Simulation summary

SevenNet-l3i5 (machine-learned potential) gives Hf substituting for Sc in Sc2In2AlN5 (R-3m) (1 in 8) a substitution energy of 0.09 eV.
LDA predicts that Ga substituting for Rh in Ti2Rh (I4/mmm) (1 in 9) has a substitution energy of 1.23 eV.
PET-MAD-S 1.6 (machine-learned potential) predicts that Ca substituting for Na in NaGaSi (P-3m1) (1 in 18) has a substitution energy of -1.24 eV.
LDA predicts that Pt on the Co site (Pt_Co) in CsCl-type cobalt aluminide (1 in 16) (remark: doubtful: it includes the strain energy of another functional's geometry) has a substitution energy of -0.26 eV.
r2SCAN predicts that Nb on the Ta site (Nb_Ta) (site 2 of 2) in ZrTiTa2Si8 (Pmm2, No. 25) (1 in 8) has a substitution energy of -0.41 eV.
SOGGA gives Sn on the Al site (Sn_Al) in Ni4Cu3Al (Pmm2, No. 25) (1 in 4) a substitution energy of 1.40 eV.
r2SCAN+SOC predicts that C on the Si site (C_Si) in nickel monosilicide (Pmmn, No. 59) (1 in 16) (remark: doubtful: it includes the strain energy of another functional's geometry) has a substitution energy of 3.56 eV.
LDA predicts that As on the P site (As_P) in tantalum phosphide (I4_1md, No. 109) (1 in 18) (remark: doubtful: it includes the strain energy of another functional's geometry) has a substitution energy of 0.96 eV.
BLYP predicts that Au substituting for Mg (site 2 of 2) in Mg2CdZn3Te6 (P1) (1 in 4) (remark: doubtful: it includes the strain energy of another functional's geometry) has a substitution energy of 2.48 eV.
r2SCAN gives Br on the F site (Br_F) (3-fold site) in KCd2F5 (Immm, No. 71) (1 in 20) a substitution energy of 2.95 eV.
PBEsol gives Al on the B site (Al_B) in BaAg2BSe4 (I-42m, No. 121) (1 in 4) a substitution energy of -1.57 eV.
PBEsol predicts that Y on the Zr site (Y_Zr) in Zr2PdAl3 (R-3m, No. 166) (1 in 8) has a substitution energy of 0.24 eV.
r2SCAN predicts that Pb on the Ta site (Pb_Ta) in 6H-Ba4Ta2O9 (P6_3/m, No. 176) (1 in 4) has a substitution energy of 10.35 eV.
MACE-MPA-0 (machine-learned potential) gives Nb on the Ta site (Nb_Ta) in Ba2TaRuO6 (Fm-3m, No. 225) (1 in 4) a substitution energy of 0.96 eV.
PET-OMat-S (machine-learned potential) predicts that Ca substituting for Rb in Rb2LiInF6 (Fm-3m) (1 in 8) has a substitution energy of -1.26 eV.
r2SCAN+D3(BJ) gives N on the Te site (N_Te) (site 2 of 2) in mitrofanovite Pt3Te4 (R-3m, No. 166) (1 in 16) a substitution energy of 3.70 eV.
MACE-MPA-0 (machine-learned potential) gives Cl on the O site (Cl_O) (6-fold site) in SrCu2O3 (Cmmm, No. 65) (1 in 18) a substitution energy of 1.64 eV.
PBEsol gives Fe on the Ni site (Fe_Ni) in La2NiRuO6 (P2_1/c, No. 14) (1 in 4) a substitution energy of -0.93 eV.
PBEsol predicts that Pb substituting for Al in BaPd2Al (R-3m) (1 in 8) has a substitution energy of 1.04 eV.
vdW-DF3-opt2 gives Se on the S site (Se_S) (site 2 of 3) in ordered PbS0.5Te0.5 (P1, No. 1) (1 in 6) (remark: doubtful: it includes the strain energy of another functional's geometry) a substitution energy of 0.12 eV.
LDA gives Cu on the Mn site (Cu_Mn) in manganese selenide (I-4m2, No. 119) (1 in 16) (remark: doubtful: it includes the strain energy of another functional's geometry) a substitution energy of 0.55 eV.
r2SCAN gives As on the Pt site (As_Pt) in Pt2Al3 (P-3m1, No. 164) (1 in 18) a substitution energy of 3.58 eV.
r2SCAN gives Cu on the Ag site (Cu_Ag) (next to 10 Ag and 2 Sn) in Ag8Sn (I4/mmm, No. 139) (1 in 24) a substitution energy of 0.37 eV.
LDA predicts that As on the Cu site (As_Cu) in wurtzite-stannite copper zinc silicon selenide (1 in 8) (remark: doubtful: it includes the strain energy of another functional's geometry) has a substitution energy of 2.37 eV.